DFT results

C4HN5 (P21/c) by r2SCAN -> electronic dielectric constant 2.72
ZnNi9O10 (P-1) by HSE06 -> electronic dielectric constant 5.01, lowest optical phonon frequency at Γ 154 cm^-1, top of the phonon spectrum at Γ with the LO–TO correction applied 589 cm^-1